TlI (thallium monoiodide) (space group Cmcm), 2D slab, 2 layers / DFT-LDA / theoretical minimum direct band gap 2.190 eV; vs measured: bulk TlI (Cmcm): band gap = 2.79 eV